[PBEsol] Ag4PbBi (No. 216) (remark: without LO-TO splitting): ω_max(Γ) = 211 cm^-1
[rSCAN] PdPtSe2O6 (No. 2), -1% uniaxial strain along [001]: theoretical band gap = 1.22 eV
[r2SCAN+rVV10] Mo2CrRuN4 (No. 156), P3m1 order with 4% unlike pairs: formation energy per atom = -0.30 eV per atom
[PBEsol] BaNiPb2 (Cmcm), +1% uniaxial strain along [100]: average volume per atom = 27.5 A^3/atom
[optB88-vdW] Cu9Zn2Ge (No. 123): density of states N(E) averaged over approximately EF ± 0.4 eV = 0.283 states/eV per atom
[PBEsol] EuCu2Al3 (No. 191): formation energy per atom = -0.40 eV per atom
[PET-OMAD-S+D3(BJ) (machine-learned potential)] MgHfN2 (P3m1): C44 = 8.35 GPa, Voigt-Reuss-Hill Poisson ratio ν_VRH = 0.377, longitudinal sound velocity vl (polycrystalline) = 5.610 km/s, transverse sound velocity vt of the polycrystalline aggregate = 2.492 km/s, Debye temperature from elastic constants = 365.3 K
[PBEsol] WZ GaAs, -1.5% biaxial strain in the (11-20) plane (remark: doubtful: two programs disagree under PBEsol): me* = 0.14 m_e; vs observed: unstrained GaAs (zincblende, F-43m): electron mass 0.068 m_e